{"formula": "InCu₅Sn₂", "sg": "Pmm2", "xc": "HSE12s", "theoretical VBM–CBM gap [eV]": 0.00}
{"formula": "delta-Pd₂Al₃", "sg": "P-3m1", "case": "-2% uniaxial strain along [1-100]", "xc": "DFT (PBEsol)", "mean atomic volume [Å^3/atom]": 15.6}
{"formula": "CaYLi₂Pb₂", "sg": "P-3m1", "case": "on the lattice of CaYLi2Sn2", "xc": "HSE12s", "theoretical VBM–CBM gap [eV]": 0.00}
{"formula": "Rb2LiAsF6", "sg": "Fm-3m", "case": "-1.2% uniaxial strain along [001]", "xc": "DFT (PBEsol)", "remark": "doubtful", "mh* (harmonic average over directions) [m₀]": 2.429}